Calculated properties

With PW91, we obtain for double perovskite Cs2NaInF6 a bulk elastic modulus of 38 GPa.

Calculations on 3C-SiC [F-43m] with DFT (PBE) yield a bulk elastic modulus of 213 GPa. Experiment gives it a bulk modulus of 224 GPa (β (cubic)).

With PET-MAD-S 1.6 (machine-learned potential), we obtain for InGa4AsSb4 [R3m, #160] a bulk elastic modulus of 49 GPa.

Calculations on SnSi2C3 [P3m1, #156] with SevenNet-l3i5 (machine-learned potential) yield a bulk elastic modulus of 149 GPa.

Calculations on SnSi4C5 [P3m1] with PET-OMat-S (machine-learned potential) yield a bulk elastic modulus of 178 GPa.

With MACE-MPA-0 (machine-learned potential), we obtain for MoSn2 [P6422] a bulk elastic modulus of 95 GPa.

With PET-OMat-S (machine-learned potential), we obtain for CoFe7B4 [Cmm2, #35] a bulk elastic modulus of 235 GPa.

Calculations on Sn2GeSi [P-4m2, #115] with DFT (PBEsol) yield a bulk elastic modulus of 56 GPa.

With MACE-MPA-0 (machine-learned potential), we obtain for scandium [P6/mmm, #191] a bulk elastic modulus of 49 GPa. As measured, Sc (hcp, P63/mmc) has a bulk modulus of 54.6 GPa.

Calculations on NaAuHg [P-6m2, #187] with RPBE yield a bulk elastic modulus of 36 GPa.

With vdW-DF-C09, we obtain for BaCd2CTe [P3m1, #156] a bulk elastic modulus of 54 GPa.

Calculations on PtCuIn [F-43m, #216] with MACE-MPA-0 (machine-learned potential) yield a bulk elastic modulus of 104 GPa.

With SevenNet-0 (machine-learned potential), we obtain for Cd2GeSiO6 [R3] a bulk elastic modulus of 152 GPa.

With PET-OMat-S (machine-learned potential), we obtain for Ti2Mo2C3 [R3m, #160] a bulk elastic modulus of 215 GPa.

With DFT (PBE), we obtain for HfZrN2 [P4/mmm, #123] a bulk elastic modulus of 260 GPa.

Calculations on HfSSe [P3m1, #156] with PBE+D3(BJ) yield a bulk elastic modulus of 38 GPa.

With PBE+D3(BJ), we obtain for BiTe [R-3m] a bulk elastic modulus of 50 GPa.

With DFT (PBEsol), we obtain for lutetium oxybromide [P4/nmm, #129] a bulk elastic modulus of 31 GPa.

Calculations on BaRuBi2 [I4/mmm, #139] with SevenNet-l3i5 (machine-learned potential) yield a bulk elastic modulus of 45 GPa.

With DFT (r2SCAN), we obtain for In2GaAs3 [P3m1, #156] a bulk elastic modulus of 61 GPa.

With PET-MAD-S 1.6 (machine-learned potential), we obtain for cinnabar CdTe [P3121] (on the lattice of HgTe) (remark: doubtful) a bulk elastic modulus of 34 GPa. Experiment gives unstrained CdTe (cubic ZnS type, F-43m) a bulk modulus of 42 GPa (mean cation polyhedral modulus, equals crystal's by symmetry).

With MACE-MPA-0 (machine-learned potential), we obtain for Ti2SnCN2 [P3m1] a bulk elastic modulus of 199 GPa.

With SevenNet-l3i5 (machine-learned potential), we obtain for SnGeS3Se [P1, #1] a bulk elastic modulus of 13 GPa.

With DFT (PBE), we obtain for SnSi2CGe2 [P3m1, #156] a bulk elastic modulus of 66 GPa.